With r2SCAN+rVV10, we obtain for the (001) facet of BiAlS$_{3}$ (space group P2$_{1}$/c) (outermost layer Bi, subsurface S and S) a surface formation energy of 0.39 J/m².

With r2SCAN with HSE06 band edges, we obtain for a beryllium-for-boron substitution ($\mathrm{Be_{B}}$) in CaAlO(BO$_{3}$) (space group Ccc2) a charge-state transition level (2+/1+) referenced to the VBM of 1.14 eV, a charge-state transition level (2+/1+) under the CBM of 5.45 eV, a charge-state transition level (1+/0) referenced to the VBM of 1.16 eV, a donor ionization energy (1+/0) of 5.43 eV, an acceptor ionization energy (0/1-) of 1.77 eV and a charge-state transition level (0/1-) under the CBM of 4.82 eV.

With DFT-r2SCAN, we obtain for an isolated Ga impurity in C49 HfSi$_{2}$ (remark: it replaces Si; with a chemical potential of 0.0 eV for the replaced atom) a solution energy relative to the elemental solute of -0.18 eV.

With r2SCAN+rVV10, we obtain for the (010) facet of K$_{2}$MnS$_{2}$ (space group Ibam) (outermost layer K, subsurface S) a surface formation energy of 0.31 J/m².

Calculations on Cl on O's site in scheelite LuNbO4 (space group I41/a) with r2SCAN with HSE06 band edges yield a number of unpaired electrons in the +1 charge state of 0.00, a number of unpaired electrons in the 0 charge state of 1 and a number of unpaired electrons in the -1 charge state of 0.00.

With r2SCAN+rVV10 with HSE06 band edges, we obtain for a silver vacancy defect ($\mathrm{Vac_{Ag}}$) in Ag$_{2}$GaAlTe$_{4}$ (space group I$\bar{4}$) (on the 2c site with fractional coordinates (0, 0.5, 0.25)) an acceptor ionization energy (0/1-) of 0.05 eV and a charge-state transition level (0/1-) under the CBM of 1.59 eV.

Calculations on the (11$\bar{2}$1) facet of BaPd$_{3}$Sn$_{2}$ (space group P6mm) (outermost layer Pd$_{2}$Sn$_{2}$, subsurface Ba and, on the other side, outermost layer Pd, subsurface Ba) with DFT-r2SCAN yield an average surface energy of the two slab faces of 0.71 J/m² and a mean direction-averaged surface stress (tensile positive) of 2.0 N/m.

With r2SCAN+rVV10 with HSE06 band edges, we obtain for a chromium-for-tin substitution ($\mathrm{Cr_{Sn}}$) in Mg$_{2}$Sn$_{2}$As$_{3}$P (space group C2) (growth conditions giving the lowest defect formation energy) a defect formation energy with E$_{F}$ halfway between the VBM and CBM of 1.93 eV.

With DFT-HSE06, we obtain for Al on Sn's site in BeSnP2 (space group I-42d) an acceptor ionization energy (0/1-) of 0.04 eV and a charge-state transition level (0/1-) under the CBM of 1.60 eV.

With r2SCAN+U, we obtain for the (001) facet of Y$_{2}$VO$_{5}$ (space group C2/c) (outermost layer YO, subsurface O) an isotropic part of the surface stress tensor (positive for tension) of 0.2 N/m.

Calculations on Se migration by the vacancy mechanism in 1T-VSe2 (space group P-3m1) (path: the easiest) with r2SCAN+rVV10 on a learned potential's paths yield a diffusion barrier of 1.28 eV.

With r2SCAN with HSE06 band edges, we obtain for the fluorine self-interstitial ($\mathrm{F_{i}}$) in BaAgSeF (space group P4/nmm) (growth conditions giving the lowest defect formation energy) a formation energy in the +1 charge state with the Fermi level at the valence band maximum of 2.20 eV, a formation energy in the 0 charge state with the Fermi level at the valence band maximum of 1.52 eV and a formation energy in the -1 charge state with the Fermi level at the valence band maximum of 2.71 eV.